Computed values

| Compound | System | Theory | Remark | Result |
|---|---|---|---|---|
| hydroxylated α-quartz SiO2(10-10) with 7.6 vicinal silanols nm⁻² | etch step (*O)2SiF2 + Cl2(g) → (*O)SiClF2 + *OCl (Cl2 breaking the Si-O back bond; once the site has reacted with 1 HF), 1.31 nm² slab model | transition-state theory on RPBE//r2SCAN+rVV10 | r2SCAN+rVV10 missed its lab check on barriers; a lower path may exist | log10 of the reaction rate per free site in s⁻¹ from the gas phase at 1 Torr and 25 °C -50.7; log10 of the reaction rate per free site in s⁻¹ from the gas phase at 1 Torr and 250 °C -28.1; log10 of the reaction rate per free site in s⁻¹ from the gas phase at 1 Torr and 600 °C -15.9 |
| H-terminated Ge(110) (one H per surface Ge atom) | etch step (*Ge)(*GeH)2GeF + H2O(g) → (*GeH)2GeF(OH) + *GeH (H2O breaking the Ge-Ge back bond), 1.36 nm² slab model | transition-state theory on HSE06-D3(BJ)//r2SCAN+rVV10 with a ωB97M-V cluster correction | r2SCAN+rVV10 missed its lab check on barriers | log10 of the reaction rate per free site in s⁻¹ from the gas phase at 1 Torr and 25 °C -18.7; log10 of the reaction rate per free site in s⁻¹ from the gas phase at 1 Torr and 250 °C -9.7; log10 of the reaction rate per free site in s⁻¹ from the gas phase at 1 Torr and 600 °C -4.7; log10 k (k in s⁻¹, reaction from the adsorbed state, 25 °C) -13.5; log10 k (k in s⁻¹, reaction from the adsorbed state, 250 °C) -3.0 |
| β-phase Si3N4 (10-10) surface functionalized with NH2 at 4.5 groups/nm² and NH at 4.5 groups/nm² | etch step (*N)2SiF2 + H2O(g) → (*N)SiF2(OH) + *NH (H2O breaking the Si-N back bond; once the site has reacted with 1 HF), 1.32 nm² slab model | transition-state theory on HSE06-D3(BJ)//r2SCAN+rVV10 | r2SCAN+rVV10 missed its lab check on barriers; a lower path may exist | log10 of the reaction rate per free site in s⁻¹ from the gas phase at 1 Torr and 250 °C -11.3; log10 of the reaction rate per free site in s⁻¹ from the gas phase at 1 Torr and 600 °C -6.0; log10 k (k in s⁻¹, reaction from the adsorbed state, 25 °C) -21.5; log10 k (k in s⁻¹, reaction from the adsorbed state, 250 °C) -7.3; log10 k (k in s⁻¹, reaction from the adsorbed state, 600 °C) 0.2 |